[finite-field PBEsol] otherwise H-covered Si(110), those unreacted Si-H bonds that were held in place (8 per cell) around the step SiH2Cl2(g) → SiH2Cl* + Cl* (at two bonded surface atoms (bare Si and bare Si)), 1.3 nm² cell (remark: not checked against measurements; each bond is taken as a local mode): sum of the infrared intensities of their stretching vibrations before the step, for light polarized along the surface normal = 59 km/mol
[finite-field PBEsol] low-cristobalite SiO₂(101) (single-silanol coverage: 4.9 nm⁻²), those unreacted O-H bonds that were held in place (2 per cell) around the step O-H* + Hf(OMe)4 → O-Hf(OMe)3* + MeOH, cell area 1.6 nm² (remark: not checked against measurements; each bond is taken as a local mode): sum of the infrared intensities of their stretching vibrations before the step, for light polarized along the surface normal = 12 km/mol